Computed values

Task: estimate the Boltzmann equation in r2SCAN result for Ge<sub>2</sub>O<sub>7</sub>Sr<sub>3</sub> (No. 139).
Answer: ratio of coherence conductivity κ<sub>c</sub> to total lattice thermal conductivity κ<sub>L</sub> at 300 K (BTE with the r2SCAN functional) 7.00 %, κ<sub>ph</sub> anisotropy ratio (max/min, 300 K, r2SCAN-BTE) 1.75, r2SCAN BTE phonon thermal conductivity κ<sub>ph</sub> in the direction of poorest heat conduction at 300 K 5.18 W/(m K), mean relative phonon linewidth at 300 K (BTE, r2SCAN) 2.50 % and directionally averaged lattice contribution to the thermal conductivity at 300 K (DFT, r2SCAN) 7.78 W/(m K)

Task: estimate the Boltzmann equation in r2SCAN result for ZnCrO4 (Cmcm).
Answer: ratio of coherence conductivity κ<sub>c</sub> to total lattice thermal conductivity κ<sub>L</sub> at 300 K (BTE with the r2SCAN functional) 7.68 %, κ<sub>ph</sub> anisotropy ratio (max/min, 300 K, r2SCAN-BTE) 1.64, lattice thermal conductivity along the least conductive direction at 300 K (r2SCAN) 3.68 W/(m K), mean relative phonon linewidth at 300 K (BTE, r2SCAN) 3.08 % and Tr(κ<sub>L</sub>)/3 at 300 K from DFT (r2SCAN) and the Boltzmann transport equation 4.55 W/(m K)

Q: What does Boltzmann equation in r2SCAN give for As<sub>2</sub>K<sub>2</sub>Pd (No. 63)?
A: The ratio of coherence conductivity κ<sub>c</sub> to total lattice thermal conductivity κ<sub>L</sub> at 300 K (BTE with the r2SCAN functional) is 12.98 %, the κ<sub>ph</sub> anisotropy ratio (max/min, 300 K, r2SCAN-BTE) is 1.46, the r2SCAN BTE phonon thermal conductivity κ<sub>ph</sub> in the direction of poorest heat conduction at 300 K is 0.69 W/(m K), the mean relative phonon linewidth at 300 K (BTE, r2SCAN) is 4.89 % and the directionally averaged lattice contribution to the thermal conductivity at 300 K (DFT, r2SCAN) is 0.791 W/(m K).

Experiment gives CaSiO3 (P-1) a thermal conductivity of 4.03 W/(m K) (wollastonite, polycrystal, 298 K).
Task: estimate the Boltzmann equation in r2SCAN result for wollastonite (CaSiO3) (P-1).
Answer: ratio of coherence conductivity κ<sub>c</sub> to total lattice thermal conductivity κ<sub>L</sub> at 300 K (BTE with the r2SCAN functional) 13.11 %, κ<sub>ph</sub> anisotropy ratio (max/min, 300 K, r2SCAN-BTE) 1.67, r2SCAN BTE phonon thermal conductivity κ<sub>ph</sub> in the direction of poorest heat conduction at 300 K 3.43 W/(m K), mean relative phonon linewidth at 300 K (BTE, r2SCAN) 2.04 % and directionally averaged lattice contribution to the thermal conductivity at 300 K (DFT, r2SCAN) 4.62 W/(m K)

Task: estimate the Boltzmann equation in r2SCAN result for Ba2CaWO6 (I4/m).
Answer: ratio of coherence conductivity κ<sub>c</sub> to total lattice thermal conductivity κ<sub>L</sub> at 300 K (BTE with the r2SCAN functional) 22.59 %, κ<sub>ph</sub> anisotropy ratio (max/min, 300 K, r2SCAN-BTE) 1.03, lattice thermal conductivity along the least conductive direction at 300 K (r2SCAN) 1.45 W/(m K), mean relative phonon linewidth at 300 K (BTE, r2SCAN) 5.00 % and Tr(κ<sub>L</sub>)/3 at 300 K from DFT (r2SCAN) and the Boltzmann transport equation 1.46 W/(m K)

Task: estimate the Boltzmann equation in r2SCAN result for GeHf<sub>3</sub>O<sub>8</sub> (No. 215).
Answer: ratio of coherence conductivity κ<sub>c</sub> to total lattice thermal conductivity κ<sub>L</sub> at 300 K (BTE with the r2SCAN functional) 5.81 %, κ<sub>ph</sub> anisotropy ratio (max/min, 300 K, r2SCAN-BTE) 1.00, lattice thermal conductivity along the least conductive direction at 300 K (r2SCAN) 6.83 W/(m K), mean relative phonon linewidth at 300 K (BTE, r2SCAN) 2.16 % and Tr(κ<sub>L</sub>)/3 at 300 K from DFT (r2SCAN) and the Boltzmann transport equation 6.83 W/(m K)

Q: What does Boltzmann equation in r2SCAN give for Cu<sub>2</sub>HgS<sub>3</sub>SeSn (No. 8)?
A: The ratio of coherence conductivity κ<sub>c</sub> to total lattice thermal conductivity κ<sub>L</sub> at 300 K (BTE with the r2SCAN functional) is 5.33 % and the mean relative phonon linewidth at 300 K (r2SCAN) is 3.9 %.

Task: estimate the Boltzmann equation in r2SCAN result for MgTe<sub>2</sub>Zn (No. 115).
Answer: ratio of coherence conductivity κ<sub>c</sub> to total lattice thermal conductivity κ<sub>L</sub> at 300 K (BTE with the r2SCAN functional) 0.36 %, κ<sub>ph</sub> anisotropy ratio (max/min, 300 K, r2SCAN-BTE) 1.18, lattice thermal conductivity along the least conductive direction at 300 K (r2SCAN) 10.6 W/(m K), mean relative phonon linewidth at 300 K (BTE, r2SCAN) 0.85 % and Tr(κ<sub>L</sub>)/3 at 300 K from DFT (r2SCAN) and the Boltzmann transport equation 11.89 W/(m K)

Q: What does Boltzmann equation in r2SCAN give for Cr<sub>2</sub>MgS<sub>4</sub> (No. 227)?
A: The ratio of coherence conductivity κ<sub>c</sub> to total lattice thermal conductivity κ<sub>L</sub> at 300 K (BTE with the r2SCAN functional) is 1.87 % and the mean relative phonon linewidth at 300 K (BTE, r2SCAN) is 0.43 %.

Task: estimate the Boltzmann equation in r2SCAN result for CuInCr4Te8 (F-43m).
Answer: ratio of coherence conductivity κ<sub>c</sub> to total lattice thermal conductivity κ<sub>L</sub> at 300 K (BTE with the r2SCAN functional) 3.00 % and mean relative phonon linewidth at 300 K (BTE, r2SCAN) 1.00 %

Q: What does Boltzmann equation in r2SCAN+rVV10 give for SSeW (No. 164)?
A: The ratio of coherence conductivity κ<sub>c</sub> to total lattice thermal conductivity κ<sub>L</sub> at 300 K (BTE with the r2SCAN functional) is 0.04 %, the κ<sub>ph</sub> anisotropy ratio (max/min, 300 K, r2SCAN-BTE) is 50.05, the r2SCAN BTE phonon thermal conductivity κ<sub>ph</sub> in the direction of poorest heat conduction at 300 K is 1.63 W/(m K), the mean relative phonon linewidth at 300 K (BTE, r2SCAN) is 0.19 % and the Tr(κ<sub>L</sub>)/3 at 300 K from DFT (r2SCAN) and the Boltzmann transport equation is 54.81 W/(m K).

Q: What does Boltzmann equation in r2SCAN give for MoN<sub>4</sub>Zn<sub>3</sub> (No. 31)?
A: The ratio of coherence conductivity κ<sub>c</sub> to total lattice thermal conductivity κ<sub>L</sub> at 300 K (BTE with the r2SCAN functional) is 0.84 %, the κ<sub>ph</sub> anisotropy ratio (max/min, 300 K, r2SCAN-BTE) is 1.22, the r2SCAN BTE phonon thermal conductivity κ<sub>ph</sub> in the direction of poorest heat conduction at 300 K is 28.91 W/(m K), the mean relative phonon linewidth at 300 K (BTE, r2SCAN) is 1.08 % and the directionally averaged lattice contribution to the thermal conductivity at 300 K (DFT, r2SCAN) is 31.4 W/(m K).

Task: estimate the Boltzmann equation in r2SCAN result for Mg<sub>8</sub>N<sub>6</sub>Zn (No. 193).
Answer: ratio of coherence conductivity κ<sub>c</sub> to total lattice thermal conductivity κ<sub>L</sub> at 300 K (BTE with the r2SCAN functional) 10.83 %, κ<sub>ph</sub> anisotropy ratio (max/min, 300 K, r2SCAN-BTE) 1.42, r2SCAN BTE phonon thermal conductivity κ<sub>ph</sub> in the direction of poorest heat conduction at 300 K 5.95 W/(m K), mean relative phonon linewidth at 300 K (BTE, r2SCAN) 2.73 % and Tr(κ<sub>L</sub>)/3 at 300 K from DFT (r2SCAN) and the Boltzmann transport equation 6.77 W/(m K)

Task: estimate the Boltzmann equation in r2SCAN result for Hf<sub>3</sub>NPt (No. 63).
Answer: ratio of coherence conductivity κ<sub>c</sub> to total lattice thermal conductivity κ<sub>L</sub> at 300 K (BTE with the r2SCAN functional) 1.80 % and mean relative phonon linewidth at 300 K (BTE, r2SCAN) 0.75 %

Task: estimate the Boltzmann equation in r2SCAN result for GdAgTe2 (P-421m).
Answer: ratio of coherence conductivity κ<sub>c</sub> to total lattice thermal conductivity κ<sub>L</sub> at 300 K (BTE with the r2SCAN functional) 15.77 % and mean relative phonon linewidth at 300 K (r2SCAN) 6.0 %

Q: What does Boltzmann equation in r2SCAN give for AgCuGaInTe<sub>4</sub> (No. 82)?
A: The ratio of coherence conductivity κ<sub>c</sub> to total lattice thermal conductivity κ<sub>L</sub> at 300 K (BTE with the r2SCAN functional) is 2.33 %, the κ<sub>ph</sub> anisotropy ratio (max/min, 300 K, r2SCAN-BTE) is 1.08, the r2SCAN BTE phonon thermal conductivity κ<sub>ph</sub> in the direction of poorest heat conduction at 300 K is 3.43 W/(m K), the mean relative phonon linewidth at 300 K (BTE, r2SCAN) is 2.08 % and the directionally averaged lattice contribution to the thermal conductivity at 300 K (DFT, r2SCAN) is 3.6 W/(m K).